Computed values

| compound | symmetry | case | method | remark | result |
|---|---|---|---|---|---|
| wurtzite AlN | - | complex of a B substitutional on Al and a B substitutional on Al, in its lowest form at each charge | r2SCAN | the pair may not be bound; not checked against measurements | lowest principal elastic dipole moment at charge 0 (positive sign: defect expands the lattice) -27.1 eV; second-largest principal component of the elastic dipole tensor for charge state 0 (positive if the defect expands the lattice) -26.8 eV; largest eigenvalue of the defect force-dipole tensor at charge 0 (positive when the defect expands the lattice) -24.7 eV |
| 4H-SiC | P63mc | complex of interstitial O and interstitial N, in its lowest form at each charge | DD-r2SCAN | not checked against measurements | lowest principal value of the defect elastic dipole, q = -1, Fermi energy at the valence-band maximum (expansion positive) 16.4 eV; second-largest principal value of the elastic dipole tensor Pij at q = -1 with the Fermi level at the valence band edge (positive sign for expansion) 17.3 eV; P1 in the -1 charge state for EF = Ev (elastic dipole principal values ordered P1 ≥ P2 ≥ P3, positive for dilatation of the crystal) 41.0 eV |